Simulation summary

| Formula | System | Theory | Remark | Permeation energy barrier ΔE<sub>perm</sub> (top of the easiest pathway through the glass, with the free gas as zero) [eV] | Diffusion barrier (highest point on the lowest-barrier path through the glass, relative to the lowest-energy site) [eV] | ΔE<sub>ZPE</sub> for the barrier to permeation [eV] |
|---|---|---|---|---|---|---|
| a-As<sub>2</sub>Se<sub>3</sub> | one N2 molecule, closest guest–host pair N···As at 2.96 Å, in one cell's bottleneck centred 2.17 Å from the nearest atom of the glass without the guest | r²SCAN+rVV10 | not checked against measurements; a learned potential made the glass; one of the path's saddles is unconfirmed, so the barrier may be too low; a lower path may be missing; the top is approximate, as no saddle converged | 0.95 | 1.01 | 0.03 |